Y3Sb2Se (11-20) surface (P-3m1, trigonal), 6.4 Å slab
functional: HISS+SOC
remark: doubtful: it includes the strain energy of another functional's geometry
surface energy σ: 1.1 J m⁻²

SnTe2 (Pa-3)
functional: LDA
remark: doubtful: it includes the strain energy of another functional's geometry
formation energy from the elements: -0.1 eV atom⁻¹

YSiO (R-3m)
functional: r²SCAN
unit cell dimension a: 3.782 angstrom
c lattice constant: 25.01 angstrom

CoGeTe (001) surface (Pbca, orthorhombic), 11.0 Å slab
functional: r2SCAN+rVV10
ionisation energy: 5.1 eV